Computed values

Mo2VReS8 (space group Cm), Sb substituting for S (site 6 of 8), 1 in 16 / r2SCAN+rVV10 / ΔE_sub 0.71 eV
Ca6SnZn5 (space group Immm), neutral vacancy on the calcium sublattice (V_Ca) (next to 6 Ca, 2 Sn and 6 Zn), 24-atom cell / HISS / density of states within about 0.4 eV of the Fermi energy 0.433 states/eV per atom
Cu2MgSe4Si (space group Pmn21), germanium-on-silicon substitution (Ge_Si), 1 in 4 / HSE06 hybrid DFT / ΔE_sub 0.54 eV
Sc5Si3 (space group P63/mcm), tantalum-on-scandium substitution (Ta_Sc) (8-fold site), 1 in 30 / optB88-vdW / density of states within about 0.4 eV of the Fermi energy 0.722 states/eV per atom
F6SrZn2 (space group P-31m), (11-20) surface plane, 5.3 Å film / HISS / ionization potential 10.34 eV
CuLaS2 (space group Pnma) / HSE06 hybrid DFT / theoretical band gap Eg 2.78 eV
PdPtSe3Te (space group Pc) / rev-vdW-DF2 / theoretical band gap Eg 0.00 eV
CoFe5Mn2 (space group P-6m2), (11-20) surface plane, 3.7 Å film / GGA-PBEsol (remark: doubtful: the cells may differ in a second way, such as a distortion that only some of them made, so their differences needn't come from the stated change) / E_surf 3.23 J/m2